DFT results

| Crystal | Symmetry | System | Method | Result |
|---|---|---|---|---|
| ordered Sc0.25In0.25Al0.5N | P2/m, no. 10 | neutral indium antisite on the aluminum site (site 1 of 2), 32-atom cell, from the pure elements | PET-OMat-S (machine-learned potential) | formation energy E_f 3.56 eV |
| (100) Al2BiLaO6 surface | I-42m, no. 121 | 8.1 Å film | DFT-PBE | theoretical lowest direct bandgap 2.443 eV |
| (100) CdCu2S4Ti surface | I-42m, no. 121 | 8.2 Å film | DFT-PBE | ionisation energy 6.07 eV |
| ZrTaSi4 | F222 | (110) surface, 6.4 Å film | DFT-PBEsol | surface energy 2.54 J m-2 |